Calculated properties

When a surface Ru atom (bonded to 9 Ru, and to O of the adsorbate; 1.2 Å below the adsorbate-free surface's top heavy atom) beside intact adsorbed benzaldehyde on Ru(0001) with one hcp-bound O atom per four top-layer Ru atoms (2×2 periodicity) (at a coverage of 0.99/nm²) is calculated with PBEsol ΔSCF on r2SCAN+rVV10 geometries (remark: its lab check passed, but had no case like this; a bond of the surface opens), the Ru 3d5/2 XPS peak position on a Fermi-referenced binding-energy scale calibrated with one measured line is 279.95 eV and the Ru 3d5/2 BE shift from the substrate signal is -0.04 eV.